Simulation summary

1. Pd2Cu2Au [C2/m]: r²SCAN incompressibility 168 GPa
2. CaAg2CuF6 [No. 14]: r2SCAN+U local magnetic moment on Cu 0.82 Bohr magnetons
3. KCoAu3(CN)6 [No. 149]: HSE06 calculated direct gap Eg^dir 2.86 eV, calculated E_gap with SO coupling 2.78 eV
4. Rb3SmDy2S6 [No. 12]: r2SCAN+rVV10 energy separation between the two highest valence bands 0.00 eV
5. Na5MnZr2F15 [Cmcm]: r2SCAN+U shifted to the HSE06 gap refractive index for 589 nm light polarised parallel to the a-axis 1.46, refractive index nb at 589 nm 1.47, index of refraction along c at a wavelength of 589 nm 1.47
6. NaCd2CrF8 [No. 65]: r2SCAN+U shifted to the HSE06 gap long-wavelength refractive index 1.50, high-frequency relative permittivity 2.24, real refractive index (589 nm) 1.51, long-wavelength refractive-index anisotropy 0.030, birefringence at 589 nm 0.031, νd 66
7. CsAuSe2S [C2/c]: r2SCAN+rVV10 shifted to the HSE06 gap refractive index nb at 589 nm 2.67, n at 589 nm along the indicatrix axis 14° from the crystallographic c axis 2.68, refractive index for 589 nm light polarised at an angle of 37° to the a-axis 3.05
8. Sc2Ni3Ga [No. 194]: r²SCAN average Bader volume per Sc atom 10.9 Å^3, average Bader volume per Ni atom 15.7 Å^3, average Bader volume per Ga atom 15.9 Å^3
9. AmOI [No. 129]: r2SCAN+rVV10 unsigned on-site spin magnetic moment (Am, w/ SOC) 5.24 Bohr magnetons, total spin moment M_spin with spin–orbit coupling (SOC) 5.84 μB per formula unit
10. CsCuRhF6 [No. 74]: HSE06 calculated direct gap Eg^dir 3.27 eV
11. Cd3BeS4 [No. 215]: r²SCAN Vzz(Cd) 7.90 ×10²¹ V/m², EFG asymmetry (Cd) 0.00, Vzz(Be) 0.00 ×10²¹ V/m², Vzz(S) 2.00 ×10²¹ V/m², EFG asymmetry (S) 0.00, S quadrupolar coupling constant CQ (absolute value) 3.36 MHz
12. cobalt digermanide (CoGe2) [No. 140]: r²SCAN shear modulus μ 80.0 GPa, E 202 GPa, Poisson's ratio σ 0.26, crystallographic density Dx 8.25 g/cm³, bulk modulus (K) 143 GPa, universal anisotropy index A^U 0.53; vs expt.: CoGe2 (face-centered orthorhombic): density = 7.5 g/cm³